{"compound": "tetraphosphorus trisulfide", "space_group": "R-3m", "method": "r2SCAN+D3(BJ)", "E_form [eV/atom]": 0.04, "observed": "P4S3 (Pnma): formation enthalpy = -224.2 kJ/mol, or -0.332 eV/atom (298 K)"}
{"compound": "InGaS3", "space_group": "R3m", "method": "rev-vdW-DF2", "E_form [eV/atom]": -0.62}
{"compound": "delta′-niobium(III) nitride", "space_group": "P6_3/mmc", "system": "optimized at 1.5 GPa, initially NiAs-type", "method": "DFT-PBEsol", "density of states within about 0.2 eV of the Fermi energy [states/eV per atom]": 0.292, "average electron speed at the Fermi level [10⁵ m/s]": 4.711, "enthalpy relative to the P63/mmc phase [meV per atom]": -35.19}
{"compound": "Ni3In2Se2 shandite", "method": "r2SCAN+rVV10", "E_form [eV/atom]": -0.38}
{"compound": "MgCu2SiTe4", "space_group": "Amm2", "method": "DFT-r2SCAN", "density of states within about 0.2 eV of the Fermi energy [states/eV per atom]": 0.241}
{"compound": "manganous oxide", "space_group": "R-3m", "system": "-1.2% (0001) biaxial strain", "method": "rigid-ion Morse (force field)", "ω_max(Γ) of the simulation cell [1/cm]": 619.7}
{"compound": "Ba5In", "space_group": "P4/mmm", "method": "DFT-HSE06", "density of states within about 0.2 eV of the Fermi energy [states/eV per atom]": 0.990}
{"compound": "TaIr3", "space_group": "R-3m", "method": "rev-vdW-DF2", "remark": "doubtful: it includes the strain energy of another functional's geometry", "structural energy difference relative to the Pm-3m form [meV per atom]": 0.74}
{"compound": "Ti2Ag3", "space_group": "Cmcm", "method": "EAM (force field)", "volume [A^3/atom]": 17.6}
{"compound": "Ag8In3Au", "space_group": "R3m", "method": "DFT-r2SCAN", "density [g/cm^3]": 9.839, "average distance from each atom to its closest neighbor [Å]": 2.859, "average Au-site bond length (16 nearest neighbors) [Å]": 3.225}
{"compound": "CdSn2O2Cl2", "space_group": "C2/m", "method": "vdW-DF3-opt2", "calculated energy gap [eV]": 2.00}
{"compound": "InSbF6", "space_group": "R-3", "method": "mBEEF", "average electron effective mass [m₀]": 0.86}